Compound	Symmetry	Case	Functional	Result
C6H8N2O2	P21/c, no. 14	-	r2SCAN+D3(BJ)	theoretical smallest direct gap 2.498 eV
ordered W0.5Mo0.5S0.5Se1.5	P21/m, no. 11	at 1.5 GPa	r2SCAN+D3(BJ)	theoretical band gap 0.9 eV
CuEuFS	P4/nmm, no. 129	+2% uniaxial deformation along [001]	r2SCAN	largest spin moment on one atom 6.565 μB; energy relative to the unstrained cell 1.329 meV/atom; uniaxial stress, positive in tension 1.526 GPa
Sc5HfN6	C2/m	-	PET-OMAD-S (machine-learned potential)	shear modulus (Hill average) 173.0 GPa; Young's modulus (Hill average) 402.7 GPa; Poisson's ratio (Hill average) 0.164; longitudinal speed of sound in a polycrystal 8.432 km/s; transverse speed of sound in a polycrystal 5.347 km/s; elastic Debye temperature 783.9 K